Computed values

Cs2CrF5 (#123) by MACE-MPA-0+D3(BJ) (machine-learned potential) => volume 23.0 Å³/atom
ScInS2 (#160) by PET-OMAD-S (machine-learned potential) => volume 21.5 Å³/atom
Sr2AuO4 (#139) by MS-PBEl => volume 15.2 Å³/atom
LiHg2TlSe4 (#121) by HISS => volume 27.8 Å³/atom